Calculated properties

When an Au_Ni center in FePt2Ni in P4/mmm (1 in 8) is calculated with DFT-r2SCAN, the average DOS within approximately ±0.4 eV of the Fermi level is 0.654 states/eV per atom, the DOS spin polarization near EF is -58.52 %, the total spin magnetic moment of the cell is 40.43 μB and the max. atomic spin moment ms is 3.518 μB.
When an Au_Co center in CoGaGe in P4/nmm (1 in 8) is calculated with DFT-r2SCAN, the average DOS within approximately ±0.4 eV of the Fermi level is 0.293 states/eV per atom, the DOS spin polarization near EF is 8.21 %, the total spin magnetic moment of the cell is 5.723 μB and the max. atomic spin moment ms is 0.996 μB.
We ran DFT-PBEsol on Sc6AlSn in P4/mmm and found that its average DOS within approximately ±0.4 eV of the Fermi level is 1.414 states/eV per atom.
When RuCo2Al3 in P4/mmm is calculated with DFT-PBEsol, the average DOS within approximately ±0.4 eV of the Fermi level is 0.522 states/eV per atom.
We ran HSE06+D3(BJ) on HfZrNb2S8 in C2/m and found that its average DOS within approximately ±0.4 eV of the Fermi level is 0.289 states/eV per atom.
We ran HISS on a P_C center in MgLa2CoC in P4/mmm (1 in 6) and found that its average DOS within approximately ±0.4 eV of the Fermi level is 0.527 states/eV per atom.
When Ag3Cu2 in R-3m is calculated with r²SCAN+rVV10+SOC, the average DOS within approximately ±0.4 eV of the Fermi level is 0.274 states/eV per atom.
When Rh7Ga in Fm-3m is calculated with SOGGA11, the average DOS within approximately ±0.4 eV of the Fermi level is 1.096 states/eV per atom.